## Sc₈C₃O₅ (P4₁32, no. 213)
DFT (r2SCAN) results
B_0: 179 GPa

## Sc₃BO₆ (Pnma, no. 62)
DFT (r2SCAN) results
B_0: 177 GPa

## Fe₄As₂O₉ (P321, no. 150)
r²SCAN+U results
B_0: 41 GPa

## U₂V₂O₁₁ (P2₁/c, no. 14)
DFT (r2SCAN) results
B_0: 41 GPa

## Sc₂ZrN (P6₃/mmc, no. 194)
DFT (r2SCAN) results
B_0: 103 GPa

## TlGd₄Al₃Ta₂O₁₆ (Pc, no. 7)
r²SCAN+rVV10 results
B_0: 115 GPa

## RuRhZn₆ (Fm3̄m, no. 225)
DFT (r2SCAN) results
B_0: 156 GPa

## NaBeAsO4 (I-4)
DFT (r2SCAN) results
B_0: 65 GPa

## Mg₄MnTaN₆ (Cm, no. 8)
DFT (r2SCAN) results
B_0: 134 GPa

## Ta₃C (R3̄m, no. 166)
DFT (r2SCAN) results
B_0: 243 GPa

## HfPd₂Cu (I4/mmm, no. 139)
DFT (r2SCAN) results
B_0: 181 GPa

## CrWO₆ (P1̄, no. 2)
r²SCAN+U+rVV10 results
B_0: 51 GPa

## Ag2SiS3 (Cmc21)
r²SCAN+rVV10 results
B_0: 58 GPa

## CuSc₃O₆ (Ibca, no. 73)
DFT (r2SCAN) results
B_0: 171 GPa

## W₃B₄ (P4̄m2, no. 115)
DFT (r2SCAN) results
B_0: 347 GPa

## K₇AsTeS (P6₃mc, no. 186)
r²SCAN+rVV10 results
B_0: 16 GPa

## FeCoSb (I4/m, no. 87)
DFT (r2SCAN) results
B_0: 63 GPa

## CaMn₂O₄ (Fdd2, no. 43)
r²SCAN+U results
B_0: 104 GPa

## BaLa₂Se₄ (I4̄2d, no. 122)
r²SCAN+rVV10 results
B_0: 58 GPa

## RbCr3O5 (P21/m)
DFT (r2SCAN) results
B_0: 121 GPa

## AcOI (P4/nmm, no. 129)
r²SCAN+rVV10 results
B_0: 31 GPa

## ordered K₀.₅Na₀.₅LaVO₄ (P4mm, no. 99)
DFT (r2SCAN) results
B_0: 83 GPa

## V₁₃O₃₃ (Cm, no. 8)
r²SCAN+U results
B_0: 24 GPa

## CsBe₁₁Hf₁₂VTe₁₂ (Cm, no. 8)
r²SCAN+rVV10 results
B_0: 28 GPa